Calculated properties

Crystal; Symmetry; System; Method; Remark; Result
a free-standing (-111) film of 6 cation layers cut from monoclinic (P21/c) ZrO2; -; with 2 H2O taken up on each face, doped with 2 Gd for Zr and 1 O vacancy per 44 Å² cell, dopants in the second cation layer; r2SCAN+rVV10; "not checked against measurements; sensitive to the arrangement of H"; change in vacuum-level offset upon doping (face nearer the dopants minus far face) -0.39 eV
β-Si3N4; P63/m, No. 176; C_i, -2 charge state, excluding phonon scattering by free carriers, isotropic average; HSE06 (partly with r2SCAN force constants) + T-matrix and Boltzmann transport; "the same calculation in r2SCAN missed its lab check on dopants that give free carriers; the defect's scattering is probably a little low; this method makes the pure crystal's conductivity far too high"; "lattice heat conductivity for 1 × 10¹⁷ defects per cubic centimetre at 300 K 204 W/m-K; phonon thermal conductivity at 300 K and a defect density of 1 × 10¹⁸ cm⁻³ 200 W/m-K; κL at 300 K with 1 × 10¹⁹ defects/cm³ 171 W/m-K; lattice thermal conductivity (LTC) with 1 × 10^20 defects/cm^3 at T = 300 K 86.5 W/m-K"
amorphous InGaZnO_x (In/Ga/Zn molar ratio 2/1/1); -; "H atom (neighbours In at 1.83 Å (which has 5 O), In at 1.91 Å (5 O); nearest O at 2.45 and 2.56 Å) at interstitial H (charge -1; as H on metal; nearest metals In at 1.8 Å, In at 1.9 Å, Zn at 2.7 Å, Zn at 3.0 Å and In at 3.2 Å)"; r2SCAN; "such values missed their lab check, which had only other elements; a learned potential made the glass; usually not the lowest form at this charge"; "²H NMR quadrupolar coupling parameter C_Q 0.056 MHz; quadrupole asymmetry parameter η 0.40"
Si; Fd-3m, No. 227; ordered substitutional alloy with Te occupying 1/16 of the Si sites, electrically neutral R3m cell of Si15Te, shear loading along [11-2] on (111), fully relaxed apart from the imposed shear; PBEsol; "not checked against measurements; another distortion may set in much earlier; the structure may change to another form before the highest stress; the cell distorts with no load, and only one orientation of that was followed; a metastable form, as the cell has a lower one with no load; earlier instabilities weren't tested; the guest probably rearranges at a first, lower peak"; ideal shear strength (a later, higher peak of the true stress) 4.93 GPa
gallium zinc oxide (amorphous, 1 Ga per 1 Zn); -; Zn atom (bonded to 4 O at 1.87 to 1.98 Å), quenched sample no. 5, free of defects; LAK on r2SCAN geometries; "such values missed their lab check; a learned potential made the glass"; C_Q(⁶⁷Zn) 27.2 MHz
bare wurtzite ZnO(10-10); -; "Cl atom (in BCl2; bonded to B) of reacted BCl3 (split into BCl2 (on O and Zn) and Cl (on Zn)), coverage 0.75 per nm²"; r2SCAN+rVV10; other products may be lower; "internuclear distance of the chlorine-boron bond 1.75 Å; Δz above the uppermost heavy atom of the adsorbate-free surface 2.5 Å"
indium gallium oxide (amorphous, 1 In per 1 Ga); -; "O atom (bonded to 3 In; 3.13 Å from the defect) at interstitial H (charge +1; as a hydroxyl; nearest metals Ga at 2.3 Å, Ga at 2.4 Å, Ga at 2.7 Å, Ga at 2.8 Å and In at 2.9 Å)"; r2SCAN; "such values missed their lab check; a learned potential made the glass"; "¹⁷O quadrupolar coupling constant C_Q 6.03 MHz; quadrupole asymmetry parameter η 0.46"
Ge(001)-(2×1), bare except at the reaction site; -; "reaction Ga(CH3)2* → GaCH3* + CH3* (decomposition of an adsorbed fragment; the group's CH3 moves to a surface Ge atom that is three or more bonds from its site, and its Ga atom bonds to a surface Ge atom that is bonded to its site) at neighbouring atoms of two dimers in one row (Ge-Ga(CH3)2 and Ge-CH3), 2.56 nm² surface cell"; r2SCAN+rVV10; the surface rearranged as it relaxed; "zero-point energy difference between transition state and initial state -0.01 eV; ZPE contribution to the reaction energy ΔE 0.03 eV"
the aqueous cleavage of the Si-C bond of SiF3-CH2F (a cluster model of a low-k film, as made or after a plasma) by OH⁻; -; 3 further explicit waters, etchant at 1 mol/L, associative path; LC-ωPBE-D3(BJ)/SMD//B3LYP-D4; "this method missed its lab check; no saddle was found, so a constrained structure stands in for it"; Gibbs free energy of the first transition state (Si-O bond formation and H transfer) relative to the separated reactants at 25 °C 37.5 kJ mol⁻¹
YAG (Y3Al5O12); -; K_Y, chemical potentials referenced to the elemental phases; r2SCAN with HSE06 band edges; not checked against measurements; "ΔHf (EF = E_VBM + Eg/2) 7.47 eV; most stable charge state with the Fermi level at midgap -2 e"
Zn diffusion along the coincidence interface of Cu(111) with Ru(0001); -; matched at 13:12 surface cells, rotated by 16.1°, Ru strained by -2.7% and -2.7%; RPBE; "the same calculation in r2SCAN missed its lab check; an idealized interface"; "Zn_Cu–V_Cu pair migration barrier along [-101] 0.68 eV; Zn_Cu–V_Cu pair migration barrier along [1-21] 0.68 eV; Em of the Zn interstitial/interstitialcy along [-101] 0.37 eV; Em of the Zn interstitial/interstitialcy along [1-21] 0.37 eV"
the reaction CH3CH2I* → C2H5* + I* on Ru(0001) precovered with 1.9 chd per nm²; -; 1.59 nm² cell, chd: 1,3-cyclohexadiene; rev-vdW-DF2; "this method missed its lab check on clean surfaces' barriers; any barrier to entering the layer is left out; further bonds break past the saddle"; apparent activation energy relative to the gas-phase reactant -1.10 eV
amorphous InGaZnO_x (In/Ga/Zn molar ratio 2/1/3); -; "O atom (bonded to 2 In and 2 Zn; 3.93 Å from the defect) at an O vacancy (charge +2; the missing O was bonded to 2 In and 1 Zn; nearest metals Zn at 2.3 Å, In at 2.3 Å, In at 2.8 Å, In at 3.1 Å and In at 3.2 Å)"; LAK on r2SCAN geometries; "such values missed their lab check; a learned potential made the glass"; ¹⁷O quadrupolar coupling constant C_Q 3.13 MHz
indium zinc oxide (amorphous, 2 In per 1 Zn); -; "In atom (neighbours O at 2.08, 2.15, 2.19, 2.25 and 2.61 Å; H at 1.82 Å; nearest metal In at 3.04 Å; 1.82 Å from the defect) at interstitial H (charge -1; as H on metal; nearest metals In at 1.8 Å, In at 1.9 Å, Zn at 2.6 Å, In at 3.2 Å and Zn at 3.5 Å)"; LAK ΔSCF on r2SCAN geometries; "not checked against measurements; a learned potential made the glass; usually not the lowest form at this charge; without the cell's charged background, about 0.2 eV higher per unit of positive charge"; In 3d binding energy relative to the average for indium in the defect-free film 0.06 eV
Ru segregated to a substitutional site at the Σ5 (210)[001] STGB in fcc Cu; -; one Ru per 0.14 nm² of grain boundary, 0 K tensile test along the boundary normal without Poisson contraction, 30-site bicrystal, smallest width 3.6 Å, boundary separation 12 Å, strain referenced to the pristine bicrystal length, tensile positive; RPBE; -; "normal stress at 18% elongation 15.7 GPa; normal stress at 21% elongation 16.5 GPa; normal stress at 24% elongation 16.9 GPa; normal stress at 27% elongation 17.0 GPa; normal stress at 27.75% elongation 17.0 GPa"
HfZrO4; Pc, No. 7; Al_Zr-H_i, spin magnetic moments of 1 and 0 μB in charge states -1 and -2, respectively, metastable in charge state -2; HSE06; one charge is never the lowest (negative U); "ΔQ in the one-dimensional configuration coordinate diagram (-1/-2) 2.50 amu^½ Å; maximum ionic displacement between the -1 and -2 charge states 0.15 Å"
an antiparallel bilayer of CdI2-type CaBr2 sliding from AbC AcB to AbC BaC stacking; -; sites lettered from the bottom, anions in capitals; optB86b-vdW; "not checked against measurements; sensitive to the choice of valence shells"; "Eb 13.56 meV/Å^2; barrier height along the sliding path 15.35 meV per unit cell; lateral sliding barrier divided by the in-plane cell area 1.003 meV/Å^2; peak interlayer shear stress τ_max 210 MPa"
reaction intermediate for Mo–O bond cleavage by Cl⁻ in MoO2(OH)-OMoO2OH (MoO3 cluster model) in aqueous solution; -; "3 further explicit waters, etchant at 1 mol/L, a path on which the metal first binds the new group; at this point: with the bond whole and a new group other than water on the metal"; ωB97M-V/SMD//B3LYP-D4; -; new-bond Mo–Cl Wiberg index 0.56
(101) face of α-cristobalite (SiO2) bearing 4.9 single silanols (≡Si–OH) per square nanometre; -; "reaction B-O-H* + Ti(OMe)4 → B-O-Ti(OMe)3* + MeOH (next cycle's ligand exchange; following O-H* + BCl3 → O-BCl2* + HCl and then O-BCl2* + H2O → O-BCl(OH)* + HCl and then O-BCl(OH)* + H2O → O-B(OH)2* + HCl; the grafted B is bonded to one O of the surface), 1.63 nm² supercell"; r2SCAN+rVV10; -; "E_HOMO (slab, vs. vacuum, after reaction, any gas product removed) -6.90 eV; E_LUMO − E_vac of the slab after reaction, with any gaseous byproduct removed -2.49 eV; reaction-induced change in the cell's outward surface dipole, with any gaseous byproduct removed, relative to the surface before the step 0.27 e Å"
SnF4(001); -; reaction Sn* + 4 F* + 2 Htfac(g) → Sn vacancy + SnF2(tfac)2(g) + 2 HF(g) (tfac = trifluoroacetylacetonate) at a top Sn atom (originally bonded to 6 F), 1.65 nm² cell; rev-vdW-DF2//r2SCAN+rVV10; r2SCAN+rVV10 missed its lab check on which materials etch; overall reaction energy per atom removed 2.66 eV
amorphous InGaZnO_x (In/Ga/Zn molar ratio 1/4/1); -; Zn atom (bonded to 4 O at 1.94 to 2.10 Å), quenched sample no. 8, free of defects; LAK on r2SCAN geometries; "such values missed their lab check; a learned potential made the glass"; C_Q(⁶⁷Zn) 22.2 MHz
CoSi; P213, No. 198; cleavage fracture on (100) planes, B20 structure, interplanar spacing at the cut 1.28 Å, mixed Co/Si termination on each face; r2SCAN; r2SCAN probably overstates the clean faces' magnetism; "decohesion energy without relaxation at a separation of 1.05 Å beyond the equilibrium interplanar spacing 2.898 J/m²; decohesion energy without relaxation at a separation of 1.4 Å beyond the equilibrium interplanar spacing 3.513 J/m²; decohesion energy without relaxation at a separation of 1.9 Å beyond the equilibrium interplanar spacing 3.925 J/m²; decohesion energy without relaxation at a separation of 2.6 Å beyond the equilibrium interplanar spacing 4.157 J/m²; decohesion energy without relaxation at a separation of 3.6 Å beyond the equilibrium interplanar spacing 4.277 J/m²; ideal work of separation (rigid, fully separated) 4.327 J/m²"
monoclinic ZrO2(001) with a bridging hydroxyl coverage of 7.5 OH/nm²; -; reaction O-H* + Ta(NMe2)5 → O-Ta(NMe2)4* + HNMe2 (first ligand exchange), 1.07 nm² surface cell; HSE06-D3(BJ)//r2SCAN+rVV10; not checked against measurements; "precursor-state adsorption energy before reaction (negative = bound) -1.39 eV; E_rxn (separated products vs. separated reactants) -0.94 eV; reaction energy for the lowest-energy site found, between separated reactants and separated products -1.95 eV; E_rxn with the gaseous product still adsorbed, relative to the separated reactants -1.84 eV; desorption energy of the gaseous product 0.90 eV"
solid Fe(C17H29)(C13H19) (C17H29 has SMILES CC(C)(C)c1cc(C(C)(C)C)[c-](C(C)(C)C)c1, C13H19 has SMILES C=C(C)[CH-]C1=CCC2CC1C2(C)C); -; crystal type: molecular, space group: P212121, formula units per primitive cell: 4; PBE0-D4//rev-vdW-DF2; the same calculation in rev-vdW-DF2 missed its lab check on differences between like compounds; "sublimation energy at 0 K without ZPE 111.2 kJ mol⁻¹; heat of sublimation at 298 K (approximated as static energy − 2RT) 106.3 kJ mol⁻¹; D4 contribution to ΔE_sub (static) 138.2 kJ mol⁻¹"
O vacancy near the amorphous La2O3/amorphous SiO2 interface; -; d = 1.5 Å from interface 2 into a-SiO2, first shell 1 La / 2 Si; r2SCAN; "one site in one model; includes a wider rearrangement of the stack; not converged with the cell's size; the same calculation in HSE06 missed its lab check"; "(+2/+1) charge transition level above the VBM of amorphous La2O3 1.58 eV; (+1/0) charge transition level above the VBM of amorphous La2O3 2.00 eV"
amorphous In2O3 (a-In2O3); -; "O atom (bonded to 3 In; 2.70 Å from the defect) at interstitial H (charge -1; as H on metal; nearest metals In at 1.9 Å, In at 2.8 Å, In at 2.8 Å, In at 3.1 Å and In at 3.5 Å)"; LAK on r2SCAN geometries; "such values missed their lab check; a learned potential made the glass; usually not the lowest form at this charge"; ¹⁷O quadrupolar coupling constant C_Q 5.22 MHz
ScAl7N8; Cm; Pd on Al's site, an ordered alloy, on the 2a site with 4 N neighbours at a mean 1.91 Å; DD-RSH-CAM; -; luminescence band width at 300 K for capture of an electron by the defect with charge 0 0.54 eV
aqueous [As(C3H3O4)2(OH)4]⁻; -; "octahedral, singlet, ligand bound by 2 carboxyl O, protonated at carboxyl O ×2; ligand, in any protonation state: malonate"; B3LYP-D4/C-PCM with no outer waters; -; "As–O(carboxyl) bond length 2.014 Å; shortest As–O(hydroxide) distance 1.786 Å; maximum As–OH bond distance 1.820 Å"
SiC; F-43m, No. 216; He_i at the C-terminated core of the Lomer dislocation, Burgers vector 1/2⟨110⟩, line along ⟨110⟩, glide plane (001), core structure: 5/7 ring, one defect per 12.3 Å of line; HSE06 on r2SCAN geometries; "the same calculation in r2SCAN missed its lab check in Si; the crystal between the cell's cores is strongly sheared"; Eb to the dislocation (q = 0, Eb > 0 attractive) 1.43 eV
a-Al2O3 with F coverage of 7.2 nm⁻²; -; O atom (bonded to C, and to Al of the surface) of intact adsorbed CO2, θ = 0.90 nm⁻²; HSE06 ΔSCF on r2SCAN+rVV10 geometries; "its lab check passed, but had no case like this; one small patch, and a learned potential made the glass; the surface is metastable, as it has a lower form"; "BE(O 1s) relative to E_vac of the surface prior to adsorption (single-line experimental calibration) 542.51 eV; ΔBE(O 1s) vs. the substrate peak 4.79 eV"
H on TaSi2(10-12), Si-terminated and precovered with 13.8 H adatoms/nm²; -; surface cell area 1.53 nm²; optB88-vdW//rev-vdW-DF2; "the same calculation in rev-vdW-DF2 missed its lab check on clean surfaces; the surface itself rearranges"; "formation energy relative to H2(g) -0.05 eV; E_ads − E_ads(clean surface), positive if weaker 0.28 eV"
pristine Mo(110); -; ordered monolayer of the carboxylic acid C8H8O2 (R-COOH → RCOO* + ½ H2, R = benzyl), molecules packed at 3.58 per nm², 1 to a cell; BEEF-vdW on rev-vdW-DF2 geometries; not checked against measurements; work function of the bare surface 4.79 eV